Calculated properties

orthorhombic Sr2MnTiO5 (Ima2, #46); r2SCAN+U; valence-band separation Ev1 − Ev2 within the VBM spin channel: 0.05 eV
orthorhombic FrMnVF6 (Imma, #74); r2SCAN+U; valence-band separation Ev1 − Ev2 within the VBM spin channel: 0.10 eV
orthorhombic Rb2NbPdS4 (Fddd, #70); r2SCAN+rVV10; valence-band separation Ev1 − Ev2 within the VBM spin channel: 0.00 eV
orthorhombic NiSbO2 (C2221, #20); r2SCAN+U; valence-band separation Ev1 − Ev2 within the VBM spin channel: 0.11 eV
crednerite CuMnO2; r2SCAN+U; valence-band separation Ev1 − Ev2 within the VBM spin channel: 0.19 eV
Cr(SeO3)F (P-1); r2SCAN+U; valence-band separation Ev1 − Ev2 within the VBM spin channel: 0.01 eV
rhombohedral Ni(OH)Cl (R3m, #160); r2SCAN+U+rVV10; valence-band separation Ev1 − Ev2 within the VBM spin channel: 0.00 eV
BaCoWO6 (C2); r2SCAN+U; valence-band separation Ev1 − Ev2 within the VBM spin channel: 0.10 eV
cubic Tl2MnGeF6 (Fm-3m, #225); r2SCAN+U; valence-band separation Ev1 − Ev2 within the VBM spin channel: 0.43 eV
Cs3RbMn2Br8 (P-3m1); r2SCAN+U+rVV10; valence-band separation Ev1 − Ev2 within the VBM spin channel: 0.00 eV
rhombohedral K2NaV3F12 (R-3, #148); r2SCAN+U; valence-band separation Ev1 − Ev2 within the VBM spin channel: 0.00 eV
Sr2TmMoO6 (C2/m); r2SCAN+U; valence-band separation Ev1 − Ev2 within the VBM spin channel: 1.62 eV
Na2PmPuTe4 (P2/m); r2SCAN+rVV10; valence-band separation Ev1 − Ev2 within the VBM spin channel: 0.14 eV
monoclinic Ag2CuMnO4 (P2/m, #10); r2SCAN+U; valence-band separation Ev1 − Ev2 within the VBM spin channel: 0.32 eV
triclinic Ca8Fe5Al3O20 (P1, #1); r2SCAN+U; valence-band separation Ev1 − Ev2 within the VBM spin channel: 0.22 eV
triclinic UHCl6 (P-1, #2); r2SCAN+rVV10; valence-band separation Ev1 − Ev2 within the VBM spin channel: 0.89 eV; ΔE to VB top of opposite spin: 0.93 eV
orthorhombic AgFeF4 (Cmcm, #63); r2SCAN+U; valence-band separation Ev1 − Ev2 within the VBM spin channel: 0.02 eV
monoclinic Sr6NiRu2O12 (C2/m, #12); r2SCAN+U; valence-band separation Ev1 − Ev2 within the VBM spin channel: 0.14 eV
tetragonal RaLa2Fe2O7 (I4/mmm, #139); r2SCAN+U; valence-band separation Ev1 − Ev2 within the VBM spin channel: 0.00 eV
Ba3Np2O7 (I4/mmm); r²SCAN; valence-band separation Ev1 − Ev2 within the VBM spin channel: 0.10 eV
monoclinic TaVO4 (C2/m, #12); r2SCAN+U; valence-band separation Ev1 − Ev2 within the VBM spin channel: 0.01 eV
monoclinic Cu2VO3(AsO4) (Cm, #8); r²SCAN; valence-band separation Ev1 − Ev2 within the VBM spin channel: 0.03 eV
tetragonal Sr2FeSbO6 (I4/m, #87); r2SCAN+U; valence-band separation Ev1 − Ev2 within the VBM spin channel: 0.16 eV
orthorhombic Cu3O2(PO4) (Cmc21, #36); r²SCAN; valence-band separation Ev1 − Ev2 within the VBM spin channel: 0.00 eV